Computed values

- antifluorite dimagnesium germanide, (1 1 1) surface plane, 3.7 Å thick film: DFT (LDA) (remark: doubtful: it includes the strain energy of another functional's geometry) surface energy per unit area 0.72 J/m^2